Simulation summary

With LAK on r2SCAN geometries, we obtain for an In atom (bonded to 5 O; to 6 O without the defect; 2.32 Å from the defect) at an O vacancy holding one H (charge +1; as H on metal; the missing O was bonded to 2 In and 1 Ga; nearest metals Ga at 1.8 Å, In at 2.3 Å, In at 2.4 Å, Ga at 3.3 Å and In at 3.4 Å) in amorphous InGaZnO4 of low density (5.24 g/cm³) (remark: such values missed their lab check, which had only other elements; a learned potential made the glass) an indium-115 quadrupolar coupling C_Q of -186 MHz.